| crystal | method | Hirshfeld partial charge on the Re atom of the first product [e] | distance between the newly bonded Si and Cl atoms in the second product [Å] | Si–Cl Mayer bond order in the second product (new bond) | Hirshfeld charge on Si in the second product [e] |
|---|---|---|---|---|---|
| abstraction ReCl$_5$(g) + SiH$_3$(g) → ReCl$_4$(g) + SiH$_3$Cl(g) | ωB97X-D3(BJ) | 0.44 | 2.05 | 1.13 | 0.34 |